Compound, System, Method, Shortest bond from adsorbate C to surface Ru [Å], C-H bond length within the adsorbate [Å], C-O bond length within the adsorbate [Å], O-H bond length within the adsorbate [Å]
CHOH adsorbed on Ru(0001) precovered with 11.8 F per nm², 1.02 nm² cell, rev-vdW-DF2, 2.08, 1.10, 1.26, 1.05